Within r2SCAN+rVV10//rev-vdW-DF2, the reaction NH3* → NH2* + H* on Mo(110) precovered with 1.7 acac per nm² (1.75 nm² cell, acac: acetylacetonate) (remark: the same calculation in rev-vdW-DF2 missed its lab check on clean surfaces' barriers; the search may have missed a lower arrangement of the layer) is found to have an activation barrier relative to the adsorbed reactant of 0.77 eV and a reverse barrier referenced to the products adsorbed separately of 1.85 eV.
Within RPBE//rev-vdW-DF2, the reaction Si3H8* → SiH3SiH2SiH2* + H* on Ni/Si-terminated NiSi(111) precovered with 1.9 (EtCp) per nm² (1.54 nm² cell) (remark: a lower path, on which other bonds change too, may exist; the reactant is unbound in this method, so this means little) is found to have an activation barrier relative to the adsorbed reactant of 0.68 eV.
SiH₄(ads) → SiH₃(ads) + H(ads) on Ru(0001) at a Cl precoverage of 6.9 nm⁻² (1.02 nm² surface supercell) was studied in rev-vdW-DF2 (remark: this method missed its lab check on clean surfaces' barriers; it may split as it lands), where its activation barrier relative to the adsorbed reactant equals 0.19 eV.
Within RPBE//rev-vdW-DF2, the reaction Ir(MeCp)(cod)* → Ir(MeCp)* + cod* on Ir(111) precovered with 1.2 (MeCp) per nm² (1.61 nm² cell, cod: 1,5-cyclooctadiene) (remark: a lower path, on which other bonds change too, may exist; DFT didn't follow the whole path; the reactant is unbound in this method, so this means little) is found to have an activation barrier relative to the adsorbed reactant of 2.94 eV.
Within RPBE//rev-vdW-DF2, the reaction SiI3N(C(CH3)(NCH3))(CH3)* → Me-amd* + SiI3* on Co/Si-terminated CoSi2(110) (Me-amd: N,N'-dimethylacetamidinate) (remark: a lower, chelated state may have been missed; the saddle is mainly another motion than the bond's breaking; further bonds break past the saddle; the reactant is unbound in this method, so this means little; the top lies below the separated reactants or products) is found to have an activation barrier relative to the adsorbed reactant of -0.04 eV.
WBr₅* → WBr₄* + Br* on tetragonal WSi₂(112), Si-terminated, 4.8 CH₃ nm⁻² precoverage (1.24 nm² surface supercell) was studied in optB88-vdW//rev-vdW-DF2 (remark: the same calculation in rev-vdW-DF2 missed its lab check on clean surfaces' barriers; the surface itself rearranges; the layer rearranges into a higher form than its reference, and a lower one may exist), where its activation barrier relative to the adsorbed reactant equals 0.22 eV and its transition-state destabilisation relative to the clean surface, both energies referenced to the gas (positive = less stable) equals 2.74 eV.
the reaction Al(acac)(CH3)2* → Al(CH3)2* + acac* on Al/Ru-terminated RuAl(110) (acac: acetylacetonate) was studied in rev-vdW-DF2 (remark: this method missed its lab check), where its activation barrier relative to the adsorbed reactant equals 1.34 eV and its transition-state energy relative to the gas-phase reactant equals -1.07 eV.
the step cyclo[CH(SiH₃)CHCHCHCH]* → (C5H5)* + SiH₃* on Mo/Si-terminated tetragonal MoSi₂(110) was studied in rev-vdW-DF2 (remark: this method missed its lab check; the barrier may be far too high, as the path may not begin at the reactant's lowest pose), where its activation barrier relative to the adsorbed reactant equals 1.08 eV and its transition-state energy relative to the gas-phase reactant equals -1.39 eV.
dissociation of Al(N(CH₃)₂)2* into Al(N(CH₃)₂)* and N(CH₃)₂* on Al-terminated Ni₂Al₃(10-11) was studied in r2SCAN+rVV10//rev-vdW-DF2 (remark: the same calculation in rev-vdW-DF2 missed its lab check), where its activation barrier relative to the adsorbed reactant equals 0.87 eV.
Within r2SCAN+rVV10//rev-vdW-DF2, H₂O(ads) → OH(ads) + H(ads) on Rh(211) at an O precoverage of 7.5 nm⁻² (1.07 nm² surface supercell) (remark: the same calculation in rev-vdW-DF2 missed its lab check on clean surfaces' barriers; the slab's lower magnetic state isn't used) is found to have an activation barrier relative to the adsorbed reactant of 1.16 eV, a reverse barrier referenced to the products adsorbed separately of 1.12 eV, a transition-state energy relative to the gas-phase reactant of 0.48 eV and a transition-state destabilisation relative to the clean surface, both energies referenced to the gas (positive = less stable) of 0.62 eV.
the Cl-transfer step from adsorbed AlCl₃ to the Ni(111) surface, AlCl₃* → AlCl₂* + Cl* was studied in RPBE//rev-vdW-DF2 (remark: it probably has a faster way to split; DFT didn't follow the whole path), where its activation barrier relative to the adsorbed reactant equals 0.05 eV and its transition-state energy relative to the gas-phase reactant equals -0.63 eV.
the elementary step CCHCH₂CHCCHCHCO* + * → CHCHCCHCH₂CHC* + CO* on Pt(111) was studied in optB88-vdW//rev-vdW-DF2 (remark: the same calculation in rev-vdW-DF2 missed its lab check), where its activation barrier relative to the adsorbed reactant equals 0.72 eV.
the reaction SiH₂I₂* → SiHI₂* + H* on Co/Si-terminated CoSi(100) precovered with 1.9 (EtCp) per nm² (1.56 nm² surface supercell) was studied in r2SCAN+rVV10//rev-vdW-DF2 (remark: the same calculation in rev-vdW-DF2 missed its lab check on clean surfaces' barriers; it may split as it lands; the slab's lower magnetic state isn't used), where its activation barrier relative to the adsorbed reactant equals 0.24 eV.
Within RPBE//rev-vdW-DF2, the reaction AlH3(N(CH3)3)* → AlH2(N(CH3)3)* + H* on Al-terminated Al3Ti(110) precovered with 7.1 Br per nm² (1.4 nm² surface supercell) (remark: the surface itself rearranges; an adsorbed state may be short-lived; the layer has a lower arrangement that the search missed; the layer rearranges into a higher form than its reference, and a lower one may exist; the search may have missed a lower arrangement of the layer; may include a further rebuilding of the surface) is found to have an activation barrier relative to the adsorbed reactant of 0.68 eV.
the reaction Al(CH3)3* → Al(CH3)2* + CH3* on Al/Sc-terminated Al3Sc(111) precovered with 5.2 I per nm² (1.16 nm² cell) was studied in rev-vdW-DF2 (remark: this method missed its lab check on clean surfaces' barriers; the layer rearranges into a higher form than its reference, and a lower one may exist), where its activation barrier relative to the adsorbed reactant equals 0.49 eV, its reverse barrier referenced to the products adsorbed separately equals 0.72 eV and its transition-state energy relative to the gas-phase reactant equals -0.08 eV.
the reaction Al(CH3CH(CH2)CH3)3Cl* → Al(CH3CH(CH2)CH3)3* + Cl* on Al-terminated D023-ZrAl3(110) was studied in rev-vdW-DF2 (remark: this method missed its lab check; a reactant or product has no intact minimum), where its activation barrier relative to the adsorbed reactant equals 0.41 eV.
the reaction AlH2(dmap)* → AlH(dmap)* + H* on Al/Cu-terminated θ-CuAl2(101) (dmap: 1-dimethylamino-2-propoxide) was studied in optB88-vdW//rev-vdW-DF2 (remark: the same calculation in rev-vdW-DF2 missed its lab check; a bond is so stretched that an adsorbate may be little more than its pieces; the path may not begin at the reactant's pose), where its activation barrier relative to the adsorbed reactant equals 0.27 eV.
Within r2SCAN+rVV10//rev-vdW-DF2, CH₂CCH* dissociating to CH₂CC* + H* on Al/Cu-terminated η2-CuAl(001) (b < c < a) (remark: the same calculation in rev-vdW-DF2 missed its lab check) is found to have an activation barrier relative to the adsorbed reactant of 1.32 eV.
the reaction Ti(CH₃)Cl₃* → TiCl₃* + CH₃* on Si-terminated C54-TiSi₂(111) precovered with 8.8 Si per nm² (1.36 nm² surface supercell) was studied in RPBE//rev-vdW-DF2 (remark: the reactant is unbound in this method, so this means little), where its activation barrier relative to the adsorbed reactant equals 0.32 eV.
the decomposition of the OH adsorbate to H and O adatoms on aluminum-terminated NiAl(100) was studied in r2SCAN+rVV10//rev-vdW-DF2 (remark: the same calculation in rev-vdW-DF2 missed its lab check), where its activation barrier relative to the adsorbed reactant equals 0.86 eV.